With HSE06 on r²SCAN+rVV10 geometries, we obtain for zinc blende Al0.67Sc0.33N with Gd on 4.17% of the cation sites (stress-free, one quasi-random Al30Sc16Gd2N48 cell) (remark: not checked against measurements) a relative energy (wurtzite phase = 0) of 125.4 meV per formula unit.
With RPBE//r²SCAN+rVV10, we obtain for the reaction Ge2H6(g) + H* → GeH3* + GeH4(g) (exchange with a surface group; the molecule's Ge atom gives one of its own H atoms to the leaving group, and takes the surface's) at a surface Si atom on H-covered Si(111) (1.15 nm² cell) (remark: not checked against measurements; the saddle covers only part of the step) an E_a (relative to the adsorbed state) of 1.42 eV, a transition-state energy relative to the separated reactants of 1.56 eV, an activation energy of the reverse reaction starting from the adsorbed products of 1.38 eV and an energetic span δE, max(E_j − E_i) with state j after state i, desorption included of 1.61 eV.
Calculations on the reaction Mo(CO)6 → Mo(CO)5* + CO on amorphous InGaZnO4 with 6.9 OH per nm² (1.16 nm² cell, gas at 10 Pa) with transition-state theory on optB88-vdW//r²SCAN+rVV10 (remark: r2SCAN+rVV10 missed its lab check on sticking probabilities; one patch of a glass that a learned potential made; the slab has a lower form) yield an activation energy of the reaction from the adsorbed state, from the local Arrhenius slope at 250 °C of 1.12 eV, a log10 of the surface reaction rate constant relative to the adsorbed state, k in s⁻¹, T = 250 °C of 2.1, a log10 of the reverse rate constant in s⁻¹ at 250 °C of 7.7 and a decadic logarithm of the reaction probability per incident molecule at 250 °C of -7.2.
Calculations on N2O on the (111) surface of nickel with detailed balance with unit sticking on optB88-vdW//rev-vdW-DF2 (remark: the same calculation in rev-vdW-DF2 missed its lab check on binding energies) yield a log10 of the thermal desorption rate constant k_des in s⁻¹ at 200 °C of 10.1, a log10 of the thermal desorption rate constant k_des in s⁻¹ at 300 °C of 11.2 and a log10 of the thermal desorption rate constant k_des in s⁻¹ at 400 °C of 12.0.
With r²SCAN on r²SCAN+rVV10 geometries, we obtain for a free-standing (001) film of 10 cation layers cut from rutile (P42/mnm) TiO2 (2×2 cell, with 2 × (O replaced by 2 F) on each face per 84 Å² cell) (remark: not checked against measurements) an E_surf (mean of both faces, relative to the crystal and free HF and H2O at 0 K) of 0.56 J m⁻², an oxygen-to-fluorine substitution energy of the bare film per O replaced by 2 F (reactant HF, byproduct H2O, negative if favorable) of -2.280 eV and an abs. face-to-face vacuum-level offset of 0.01 eV.
Calculations on an O atom (bonded to 4 In; 3.32 Å from the defect) at an O vacancy (charge +2; the missing O was bonded to 3 In and 1 Zn; nearest metals In at 2.3 Å, Zn at 2.5 Å, In at 2.7 Å, In at 3.2 Å and In at 3.3 Å) in amorphous indium zinc oxide with an atomic In:Zn ratio of 1:2 with LAK on r²SCAN geometries (remark: such values missed their lab check; a learned potential made the glass) yield a ¹⁷O quadrupolar coupling constant C_Q of 3.74 MHz.
With LAK on r²SCAN geometries, we obtain for an O atom (bonded to 1 Ga and 2 Zn; 3.47 Å from the defect) at interstitial H (charge +1; as a hydroxyl; nearest metals Zn at 2.6 Å, Zn at 2.7 Å, Zn at 2.8 Å, Zn at 3.0 Å and Zn at 3.0 Å) in amorphous gallium zinc oxide with an atomic Ga:Zn ratio of 1:5 (remark: such values missed their lab check; a learned potential made the glass; includes a lasting rearrangement of the glass) a ¹⁷O quadrupolar coupling constant C_Q of 3.81 MHz.
Calculations on gaseous B(OH2)⁺ (singlet, cation of: aquaboron) with ωB97X-D3(BJ) yield a B–O separation of 1.501 angstrom.
Calculations on the reaction O-H* + MoOCl4 → O-MoCl4(OH)* on methylated amorphous SiO2 (a model of SiOCH), with 2.8 Si-CH3 and 1.4 OH per nm² (1.45 nm² cell) with rev-vdW-DF2//r²SCAN+rVV10 (remark: not checked against measurements; one patch of a glass that a learned potential made; the slab may have a lower form) yield a reaction energy from the separated reactants to the adsorbed products of 0.08 eV.
With one-shot HSE06 on r²SCAN+rVV10 orbitals and geometries, we obtain for the 6-cation-layer α-Ga2O3(10-10) slab (corundum, R-3c) in vacuum (Miller indices referred to a 5.0 × 5.0 × 13.4 Å cell, clean surface) (remark: not checked against measurements) an E_surf (mean of both faces) of 1.54 J m⁻², an energy relative to the bulk β (C2/m) phase of 610.4 meV per cation and an energy of the crystal that it was cut from relative to the bulk β (C2/m) phase of 72.4 meV per cation.
With B2GP-PLYP-D3(BJ)//ωB97X-D3(BJ), we obtain for the gas-phase dissociative electron attachment e⁻ + ScH(NHMe)2 → Sc(NHMe)2 + H⁻ (remark: not checked against measurements) a thermodynamic threshold (T = 0 K) of 2.59 eV.
With r²SCAN, we obtain for Sn migration by the vacancy mechanism in Ti2N (P42/mnm) (on Ti's site, paired with a vacancy of Ti) a magnetic moment of the tin atom in the minimum-energy configuration of 0.0 μB, a defect-induced volume change upon relaxation, lowest-energy state of 3.4 Å^3, a minimum Sn-Ti distance in the ground state of 2.61 angstrom and a minimum Sn-N distance in the ground state of 2.86 angstrom.
With a collision-limit estimate on ωB97M-V//PBE0-D3(BJ) with Lindemann falloff, we obtain for the gas-phase reaction TiBr3 → TiBr2 + Br (remark: not checked against measurements; unsure, as CCSD(T) disagrees) a log10 of an upper bound on the rate constant in s⁻¹ at 300 °C, in 100 Pa of N2 of -17.4.
Calculations on the elementary step Si2H6* → SiH3SiH2* + H* at the Co/Si-terminated (100) surface of CoSi with rev-vdW-DF2 (remark: this method missed its lab check; the barrier may be too low, as DFT didn't follow the whole path; it probably has a faster way to split) yield an intrinsic activation energy of the surface step, from the adsorbed reactant of 0.20 eV and an apparent activation barrier, referenced to the gas-phase reactant of -2.06 eV.
Calculations on the gas-phase reaction SbFCl2 → SbCl2 + F with r²SCAN-D4//PBE0-D3(BJ) yield a bond-breaking enthalpy at 298 K of 453.2 kJ mol⁻¹.
Calculations on Sn on C's site in 4H-SiC (P63mc) (4H polytype, hexagonal (h) C site, charge +1, 1 unpaired electron, no free-carrier scattering, 1e20 defects/cm³) with HSE06 (partly with r²SCAN force constants) + T-matrix and Boltzmann transport (remark: the same calculation in r2SCAN missed its lab check on dopants that give free carriers; the defect's scattering is probably a little low; leaves out scattering by the defect's spin or reorientation; rough, as its electronic state depends on the k-points) yield a κ_lat perpendicular to c at 300 K of 121 W m-1 K-1 and a κ_L ∥ c at 300 K of 118 W m-1 K-1.